First-principles data

NbS<sub>2</sub>F<sub>2</sub> (space group P-1, No. 2) was studied in rVV10, where its bulk modulus equals 42 GPa.

NbPd<sub>3</sub>Zn<sub>2</sub> (space group P4/mmm, No. 123) was studied in PET-OMAD-S (machine-learned potential), where its bulk modulus equals 167 GPa.